First-principles data

Calculations on the reaction Mo(CO)6 → Mo(CO)5* + CO at a full inhibitor layer of 1,2,4-triazole (bound by triazole + OH* → C2H2N3* + H2O; 3.4 per nm²), less one molecule per cell, on amorphous SiO2 surface bearing 4.1 OH groups per nm² (1.45 nm² supercell, gas pressure 10 Pa) with transition-state theory on ωB97M-V//r2SCAN+rVV10 (remark: not checked against measurements; one patch of a glass that a learned potential made; the slab has a lower form; with estimated vibrations) yield a log10(k/s⁻¹) from the adsorbed state at 250 °C of -3.6. With transition-state theory on optB88-vdW//r2SCAN+rVV10, we obtain for the reaction [C2H3O2]* + HfCl4 → Cl* + [C2H3O2]HfCl3* at a full inhibitor layer of acetic acid (bound by AcOH + OH* → C2H3O2* + H2O; 5.7 per nm²), less one molecule per cell, on native oxide of Co metal (wurtzite CoO(0001) model, 5.7 bridging OH groups per nm²) (1.40 nm² supercell, gas pressure 10 Pa) (remark: not checked against measurements; from a constrained structure, not a true saddle; the constraint may raise the top; this method nearly closes the oxide's gap; with estimated vibrations) a log10(k/s⁻¹) from the adsorbed state at 250 °C of -5.9. With transition-state theory on rev-vdW-DF2//r2SCAN+rVV10, we obtain for the reaction [C4H9S]* + RuCp2 → C5H5* + [C4H9S]Ru(C5H5) (RuCp2 = bis(cyclopentadienyl)ruthenium) at a full inhibitor layer of butanethiol (bound by BuSH → C4H9S* + ½ H2; 5.7 per nm²), less one molecule per cell, on bare Ru(0001) (1.57 nm² cell, gas at 10 Pa) (remark: not checked against measurements; from a constrained structure, not a true saddle; includes a rearrangement of the surface; the top may be a constrained point on the way into the layer; with estimated vibrations) a log10(k/s⁻¹) from the adsorbed state at 250 °C of -13.3. Calculations on the reaction RuCpEt(CO)2 → Ru(C5H5)Et(CO)* + CO (RuCpEt(CO)2 = dicarbonyl(cyclopentadienyl)(ethyl)ruthenium) at a full inhibitor layer of acetic acid (bound by AcOH + NH2* → C2H3O2* + NH3; 4.3 per nm²), less one molecule per cell, on a-Si3N4 with 4.3 NH2/nm² and 4.3 NH/nm² (1.16 nm² supercell, gas pressure 10 Pa) with transition-state theory on ωB97M-V//r2SCAN+rVV10 (remark: not checked against measurements; an unconfirmed saddle; its edge-sharing tetrahedra may be unusually reactive; one patch of a glass that a learned potential made; the slab has a lower form; with estimated vibrations) yield a log10(k/s⁻¹) from the adsorbed state at 250 °C of -6.2. With transition-state theory on rev-vdW-DF2//r2SCAN+rVV10, we obtain for the reaction O-H* + Mo(MeCp)(CO)2(NO) → O-Mo(CO)2(NO)* + MeCpH (Mo(MeCp)(CO)2(NO) = dicarbonyl(methylcyclopentadienyl)(nitrosyl)molybdenum) at a full inhibitor layer of acetylacetone (enol) (bound by Hacac + OH* → C5H7O2* + H2O; 3.6 per nm²) on amorphous Al2O3 surface bearing 7.2 OH groups per nm² (1.11 nm² supercell, gas pressure 10 Pa) (remark: not checked against measurements; a surface atom is drawn up, over an unknown barrier; an unconfirmed saddle; one patch of a glass that a learned potential made; the slab has a lower form; with estimated vibrations) a log10(k/s⁻¹) from the adsorbed state at 250 °C of -14.6. With transition-state theory on optB88-vdW//r2SCAN+rVV10, we obtain for the reaction HfCp(OMe)3 → Hf(C5H5)(OMe)2* + OMe* (HfCp(OMe)3 = (cyclopentadienyl)trimethoxohafnium) on amorphous HfO2 surface bearing 6.7 OH groups per nm² (1.19 nm² supercell, gas pressure 10 Pa) (remark: r2SCAN+rVV10 missed its lab check on sticking probabilities; a lower path may exist; one patch of a glass that a learned potential made; with estimated vibrations) a log10(k/s⁻¹) from the adsorbed state at 250 °C of 1.1. With transition-state theory on rev-vdW-DF2//r2SCAN+rVV10, we obtain for the reaction HfCp(OMe)3 → Hf(C5H5)(OMe)2* + OMe* (HfCp(OMe)3 = (cyclopentadienyl)trimethoxohafnium) at a full inhibitor layer of (dimethylamino)trimethylsilane (bound by SiMe3(NMe2) → SiC5H14N* + ½ H2; 2.0 per nm²) on clean W(110) surface (1.48 nm² supercell, gas pressure 10 Pa) (remark: not checked against measurements; from a constrained structure, not a true saddle; its electronic state is in doubt; the inhibitors move aside, over an unknown barrier; with estimated vibrations) a log10(k/s⁻¹) from the adsorbed state at 250 °C of -11.3. Calculations on the reaction SiH2I2 → SiH2I* + I* (opening one of the surface's Si-Si bonds) on 2×1-reconstructed Si(100) with both atoms of each dimer terminated by one H apiece (1.18 nm² supercell, gas pressure 10 Pa) with transition-state theory on rev-vdW-DF2//r2SCAN+rVV10 (remark: this method missed its lab check on sticking probabilities; with estimated vibrations) yield a log10(k/s⁻¹) from the adsorbed state at 250 °C of -3.4. Calculations on the reaction Hf(NMe2)4 → Hf(NMe2)3* + NMe2* (Hf(NMe2)4 = tetrakis(dimethylamido)hafnium) at a full inhibitor layer of pyrrole (bound by pyrrole → C4H4N* + ½ H2; 4.0 per nm²), less one molecule per cell, on bare Cu(111) (1.48 nm² cell, gas at 10 Pa) with transition-state theory on rev-vdW-DF2//r2SCAN+rVV10 (remark: not checked against measurements; from a constrained structure, not a true saddle; the inhibitors move aside, over an unknown barrier; with estimated vibrations) yield a log10(k/s⁻¹) from the adsorbed state at 250 °C of 9.2. Calculations on the reaction Hf(NMe2)4 → Hf(NMe2)3* + NMe2* (Hf(NMe2)4 = tetrakis(dimethylamido)hafnium) at a full inhibitor layer of acetylacetone (enol) (bound by Hacac → C5H7O2* + ½ H2; 2.4 per nm²) on clean Pt(111) surface (1.67 nm² supercell, gas pressure 10 Pa) with transition-state theory on rev-vdW-DF2//r2SCAN+rVV10 (remark: not checked against measurements; from a constrained structure, not a true saddle; other bonds change too; the inhibitors move aside, over an unknown barrier; with estimated vibrations) yield a log10(k/s⁻¹) from the adsorbed state at 250 °C of -3.8. Calculations on the reaction [C5H7O2]* + Ru(tmm)(CO)3 → [C5H7O2]Ru(tmm)(CO)2* + CO (Ru(tmm)(CO)3 = tricarbonyl(trimethylenemethane)ruthenium) at a full inhibitor layer of acetylacetone (enol) (bound by Hacac → C5H7O2* + H*; 2.6 per nm²), less one molecule per cell, on clean (001) surface of C54-TiSi2 (1.57 nm² supercell, gas pressure 10 Pa) with transition-state theory on optB88-vdW//r2SCAN+rVV10 (remark: not checked against measurements; an upper limit; from a constrained structure, not a true saddle; the slab has a lower form; the top may be a constrained point on the way into the layer; with estimated vibrations) yield a log10(k/s⁻¹) from the adsorbed state at 250 °C of -4.8. Calculations on the reaction O-H* + MoCl5 → O-MoCl4* + HCl at a full inhibitor layer of butanethiol (bound by BuSH + OH* → C4H9S* + H2O; 2.7 per nm²) on amorphous TiO2 surface bearing 4.1 OH groups per nm² (1.46 nm² supercell, gas pressure 10 Pa) with transition-state theory on HSE06-D3(BJ)//r2SCAN+rVV10 (remark: not checked against measurements; a lower path may exist; an unconfirmed saddle; one patch of a glass that a learned potential made; with estimated vibrations) yield a log10(k/s⁻¹) from the adsorbed state at 400 °C of -1.0. Calculations on the reaction C6H11* + H2 → C6H12 + H* at a full inhibitor layer of 3-hexyne (bound by hexyne + H* → C6H11*; 2.8 per nm²) on native copper oxide modeled as Cu2O(100) with 5.6 bridging OH nm⁻² (1.43 nm² supercell, gas pressure 10 Pa) with transition-state theory on HSE06-D3(BJ)//r2SCAN+rVV10 (remark: r2SCAN+rVV10 missed its lab check on layers' densities and losses; a spin crossing wasn't calculated; with estimated vibrations) yield a log10(k/s⁻¹) from the adsorbed state at 250 °C of -12.7. Calculations on the reaction MoO2Cl2 → MoO2Cl* + Cl* at a full inhibitor layer of hexafluoroacetylacetone (enol) (bound by Hhfac → C5HO2F6* + ½ H2; 2.6 per nm²) on clean Mo(110) surface (1.54 nm² supercell, gas pressure 10 Pa) with transition-state theory on rev-vdW-DF2//r2SCAN+rVV10 (remark: not checked against measurements; from a constrained structure, not a true saddle; the top may be a constrained point on the way into the layer; with estimated vibrations) yield a log10(k/s⁻¹) from the adsorbed state at 400 °C of -4.9.